DFT results

trigonal Hf5S6Te4 in #156, biaxially strained by +1.5% in the (0001) plane | r²SCAN+D3(BJ) | mean atomic volume: 26.0 Å³ per atom